First-principles data

cubic vanadium nitride, dilute-limit Mo incorporation by r²SCAN (remark: it replaces V) → heat of solution at saturation 1.46 eV, change of volume 3.4 Å³ per solute atom, solute moment 0.3 μB
hexagonal ditantalum nitride (P$\bar{3}$1m), dilute-limit Co incorporation by r²SCAN (remark: it replaces Ta) → heat of solution at saturation 2.15 eV, change of volume -3.2 Å³ per solute atom, solute moment 1.9 μB
RhTe$_2$Zr$_6$ (P$\bar{6}$2m), dilute-limit Co incorporation by r²SCAN (remark: it replaces Rh) → heat of solution at saturation 0.02 eV, change of volume -5.1 Å³ per solute atom
Zr2Ga3 (Fdd2), dilute Cu solute by r²SCAN (remark: it replaces Ga) → heat of solution at saturation 0.38 eV, change of volume -2.3 Å³ per solute atom
Ta3Ni20B6 (Fm-3m), dilute Cu solute by r²SCAN (remark: it replaces Ta) → heat of solution at saturation -0.03 eV, change of volume -4.6 Å³ per solute atom
anti-ThCr2Si2-type BiLa$_2$O$_2$, dilute-limit Cu incorporation by r²SCAN (remark: it replaces Bi) → heat of solution at saturation 0.65 eV, change of volume -4.1 Å³ per solute atom
D023 MnPd$_3$, dilute-limit Y incorporation by r²SCAN (remark: it replaces Mn) → heat of solution at saturation 0.41 eV, change of volume 10.1 Å³ per solute atom
Ge$_2$Ni$_2$Y (I4/mmm), dilute-limit Bi incorporation by r²SCAN (remark: it replaces Ge) → heat of solution at saturation 0.95 eV, change of volume 12.5 Å³ per solute atom
half-Heusler NiSbZn, dilute-limit Cu incorporation by r²SCAN (remark: it replaces Ni) → heat of solution at saturation 0.07 eV, change of volume 3.6 Å³ per solute atom
β′-CuZn, dilute-limit Zr incorporation by r²SCAN (remark: it replaces Zn) → heat of solution at saturation 1.43 eV, change of volume 11.3 Å³ per solute atom
TiVMn2 (P4/mmm), dilute Y solute by r²SCAN (remark: it replaces Ti) → heat of solution at saturation 1.92 eV, change of volume 38.6 Å³ per solute atom, solute moment -0.2 μB
AsCr$_2$ (P$\bar{6}$2m), dilute-limit Cu incorporation by r²SCAN (remark: it replaces Cr) → heat of solution at saturation 0.21 eV, change of volume 0.6 Å³ per solute atom
B$_6$Ga$_3$Ni$_{20}$ (Fm$\bar{3}$m), dilute-limit Cu incorporation by r²SCAN (remark: it replaces Ga) → heat of solution at saturation -0.26 eV, change of volume -1.7 Å³ per solute atom
dimolybdenum carbide (P$\bar{3}$1m), dilute-limit Si incorporation by r²SCAN (remark: it replaces Mo) → heat of solution at saturation 2.95 eV, change of volume -3.1 Å³ per solute atom
Pd7Se2 (P21/c), dilute Si solute by r²SCAN (remark: it replaces Se) → heat of solution at saturation 0.04 eV, change of volume -4.9 Å³ per solute atom
Al$_{12}$Eu$_2$Mn$_5$ (R$\bar{3}$m), dilute-limit Sc incorporation by r²SCAN (remark: it replaces Eu) → heat of solution at saturation 0.77 eV, change of volume -11.2 Å³ per solute atom, solute moment -0.2 μB
hexagonal Mn$_3$Sn, dilute-limit Ga incorporation by r²SCAN (remark: it replaces Sn) → heat of solution at saturation 0.33 eV, change of volume -7.7 Å³ per solute atom
Sb$_4$Te$_3$ (R$\bar{3}$m), dilute-limit Cr incorporation by r²SCAN+rVV10 (remark: it replaces Sb) → heat of solution at saturation 0.30 eV, change of volume -14.8 Å³ per solute atom, solute moment 3.4 μB
SRO (I4/mcm), dilute-limit Si incorporation by r²SCAN (remark: it replaces Ru) → heat of solution at saturation 1.81 eV, change of volume -11.1 Å³ per solute atom
W2C (P-31m), dilute Cu solute by r²SCAN (remark: it replaces W) → heat of solution at saturation 1.08 eV, change of volume -1.5 Å³ per solute atom
C$_5$Y$_4$ (Pbam), dilute O dopant on a C site (O$_\text{C}$) by r²SCAN → heat of solution at saturation 0.97 eV, change of volume -7.3 Å³ per solute atom
Co$_2$Ge$_2$Sr (I4/mmm), dilute-limit Ba incorporation by r²SCAN (remark: it replaces Sr) → heat of solution at saturation 0.52 eV, change of volume 9.0 Å³ per solute atom
AlNZr$_3$ (Cmcm), dilute O dopant on a N site (O$_\text{N}$) by r²SCAN → heat of solution at saturation -0.07 eV, change of volume -0.8 Å³ per solute atom
Al$_3$Mn$_2$ (P4$_1$32), dilute-limit Pd incorporation by r²SCAN (remark: it replaces Al) → heat of solution at saturation 0.43 eV, change of volume 0.1 Å³ per solute atom